Calculated properties

crystal; functional; remark; result
amorphous Si24Ge22S48Te6; r²SCAN+rVV10; "a learned potential made the glass; this method failed its lab check; its conductivities tend to be low"; "harmonic (Allen-Feldman) thermal conductivity at 100 K 0.168 W/m·K; harmonic (Allen-Feldman) thermal conductivity at 150 K 0.188 W/m·K; harmonic (Allen-Feldman) thermal conductivity at 200 K 0.198 W/m·K; harmonic (Allen-Feldman) thermal conductivity at 250 K 0.204 W/m·K; harmonic (Allen-Feldman) thermal conductivity at 400 K 0.212 W/m·K; harmonic (Allen-Feldman) thermal conductivity at 500 K 0.215 W/m·K"
Se-Ge-S glass (32 at.% Ge and 24 at.% S, balance Se); r²SCAN+rVV10; "a learned potential made the glass; this method failed its lab check; its conductivities tend to be low"; "AF thermal conductivity at room temperature 0.159 W/m·K; thermal diffusivity at room temperature 0.123 mm²/s"
Te-Sb-Ge glass (35 at.% Sb and 7 at.% Ge, balance Te); r²SCAN+rVV10; a learned potential made the glass; "average Born dynamical charge of germanium 2.19 e; average Born dynamical charge of antimony 3.48 e; average Born dynamical charge of tellurium -2.35 e"
hafnium zinc oxide glass (Zn/(Hf+Zn) = 0.3); r²SCAN+rVV10; "a learned potential made the glass; this method failed its lab check; its conductivities tend to be low"; harmonic (Allen-Feldman) thermal conductivity at 600 K 0.978 W/m·K